Computed values

With PBEsol on r2SCAN geometries, we obtain for the recoil ejection of H from the surface of p(2×2)-reconstructed Si(100) slab (initially adsorbate-free, tilted dimers) with HF added at an areal density of 0.8 nm⁻² (outward normal impulse on the hydrogen atom, bound to 1 surface silicon atom and recessed 0.07 Å from the highest atom, 1.18 nm² simulation cell at 0 K) (remark: the same calculation in r2SCAN missed its lab check on differences between elements' cohesive energies) an energy to remove a neutral H atom to infinity without relaxation of 3.45 eV.
Calculations on the recoil ejection of HfF from the surface of amorphous HfO2 with 6.7 OH per nm², then modified (OH replaced by F: 0.8 per nm²) (kick along the outward normal to the group HfF as a whole, which has 6 Hf-O bonds to the surface and whose Hf lies 1.67 Å below the highest atom, 1.19 nm² cell at 0 K) with DFT (r2SCAN) (remark: not checked against measurements; a learned potential made the glass) yield a single-point removal energy of neutral HfF with no geometry optimization of 20.36 eV.
Calculations on the recoil ejection of SiH from the surface of H-covered Si₀.₅Ge₀.₅(100)(2×1) (two H per dimer, one on each atom) (SiH with 3 Si-Ge bonds to the surface given a translational kick straight out along the normal, its Si starting 1.47 Å under the highest atom, in a 1.22 nm² cell at 0 K) with HSE06 on r2SCAN geometries (remark: not checked against measurements) yield a single-point removal energy of neutral SiH with no geometry optimization of 6.60 eV.
With HSE06 on r2SCAN geometries, we obtain for the recoil ejection of Al from the surface of bare α-Al2O3(0001) (kick 25° from the outward normal at a random open azimuth to the Al atom, which has 3 Al-O bonds to the surface and is outermost, 1.37 nm² cell at 0 K) (remark: not checked against measurements) an energy to remove a neutral Al atom to infinity without relaxation of 14.15 eV.
With RPBE on r2SCAN geometries, we obtain for the recoil ejection of O from the surface of bare α-quartz SiO2(0001), closed by siloxane bridges (O recoil perpendicular to and away from the surface, outermost site, 2 O–Si surface bonds, cell area 1.44 nm², 0 K) (remark: not checked against measurements) an energy to remove a neutral O atom to infinity without relaxation of 8.29 eV.
With r2SCAN+rVV10 on r2SCAN geometries, we obtain for the recoil ejection of TiO from the surface of initially bare TiN(100), then modified (N replaced by O: 1.4 per nm²) (kick along the outward normal to the group TiO as a whole with ligands that it shared with its neighbours, which has 4 Ti-N and 4 O-Ti bonds to the surface and whose Ti lies 0.20 Å below the highest atom, 0.71 nm² cell at 0 K) (remark: not checked against measurements) a single-point removal energy of neutral TiO with no geometry optimization of 12.90 eV.
Calculations on the recoil ejection of H from the surface of clean Cu(111) surface after addition of 6.1 H/nm² (H recoil perpendicular to and away from the surface, outermost site, 3 H–Cu surface bonds, cell area 0.66 nm², 0 K) with PBEsol on r2SCAN geometries (remark: the same calculation in r2SCAN missed its lab check on differences between elements' cohesive energies) yield an energy to remove a neutral H atom to infinity without relaxation of 2.81 eV.
With RPBE on r2SCAN geometries, we obtain for the recoil ejection of Cl from the surface of clean W(110) surface after addition of 4.7 Cl/nm² (Cl recoil perpendicular to and away from the surface, outermost site, 3 Cl–W surface bonds, cell area 0.85 nm², 0 K) (remark: the same calculation in r2SCAN missed its lab check on differences between elements' cohesive energies) an energy to remove a neutral Cl atom to infinity without relaxation of 3.69 eV.